Formula & Symmetry & System & Method & Remark & Result \\
\hline
BaLaCuO4 & Fmm2 & - & DFT-r2SCAN & - & volume 14.0 Å³ per atom \\
La-Cr-Al compound LaCr4Al8 & C2/m, no. 12 & Cd_{Al} defect (14-fold site), 1-in-16 replacement & mBEEF & - & DOS within ~0.4 eV of EF 0.588 states/eV per atom; spin polarisation near the Fermi level -13.59 %; cell spin magnetic moment 11.1 Bohr magnetons; largest single-site spin moment (m_max) 1.895 Bohr magnetons \\
magnesium iron tantalum oxide (Mg2FeTaO6) & R3, no. 146 & neutral Va_{Ta} defect, 40-atom host supercell, chemical potentials taken from the elemental phases & DFT-r2SCAN & not the ground state; doubtful & defect formation energy 13.52 eV \\
cesium silver chromium telluride (Cs2Ag2CrTe4) & C2/m, no. 12 & - & SevenNet-0 (machine-learned potential) & - & volume 33.5 Å³ per atom \\
Ti3GeN & Cmcm, no. 63 & neutral C_{i} defect, 30-atom host supercell, chemical potentials taken from the elemental phases & DFT-PBEsol & - & defect formation energy 1.76 eV \\
BaMgS2O8 & R-3 & neutral Ba vacancy, 48-atom cell & TM & - & cell spin magnetic moment 2 Bohr magnetons; largest single-site spin moment (m_max) 0.110 Bohr magnetons \\
Y-Rh-Au-Ag compound YRhAuAg & Pmmm, no. 47 & - & MGGAC & doubtful & DOS within ~0.4 eV of EF 0.251 states/eV per atom \\
SnSb2Te4 & R-3m, no. 166 & Li_{Sn} defect, 1-in-4 replacement & DFT-HSE06 & - & calculated largest Eg near the Fermi energy 0.683 eV; calculated gap between the highest occupied and lowest unoccupied levels 0.000 eV \\
K2PtC6N6 & P-31m, no. 162 & B_{C} defect, 1-in-18 replacement & HSE12 & - & calculated largest Eg near the Fermi energy 3.743 eV; calculated gap between the highest occupied and lowest unoccupied levels 3.280 eV; cell spin magnetic moment 1 Bohr magnetons; largest single-site spin moment (m_max) 0.394 Bohr magnetons \\
copper antimonide (Cu8Sb) & I4/mmm, no. 139 & neutral Va_{Cu} defect (next to 11 Cu and 1 Sb), 27-atom supercell, Cu-rich conditions & r2SCAN+SOC & doubtful: it includes the strain energy of another functional's geometry & defect formation energy 0.94 eV \\
fluorite-type PtAl2 & - & Mn_{Al} defect, 1-in-16 replacement & vdW-DF-C09 & - & DOS within ~0.4 eV of EF 0.423 states/eV per atom; spin polarisation near the Fermi level -7.66 %; cell spin magnetic moment 3.893 Bohr magnetons; largest single-site spin moment (m_max) 3.852 Bohr magnetons \\
ordered In0.2Ga0.8P0.8As0.2 & Cm, no. 8 & (010) slab, 3.9 Å thick layer & HISS+SOC & - & calculated minimum direct energy gap 2.863 eV \\
Ba-Pd compound BaPd5 & P6/mmm, no. 191 & Sr_{Ba} defect, 1-in-6 replacement & DFT-PBEsol & - & ΔE_sub -0.10 eV \\
Y-Ni-Zn compound Y3Ni2Zn & P4/mmm, no. 123 & (101) slab, 12.9 Å thick layer & DFT-PBEsol & - & DOS within ~0.2 eV of EF 0.739 states/eV per atom \\
Nb5Si3 & Fmmm & Ti substituting for Si (10-fold site), 1 in 12 & MACE-MPA-0 (machine-learned potential) & - & ΔE_sub 2.66 eV \\
Ti2Sn & P63/mmc & Si substituting for Sn, 1 in 12 & DFT (LDA) & doubtful: it includes the strain energy of another functional's geometry & ΔE_sub -0.67 eV \\